We ran VASP (HSE06) on diamond (111) terminated with ⅓ ML each of F, NH2 and OLi under +3% strain and found that its electron affinity is -2.36 eV.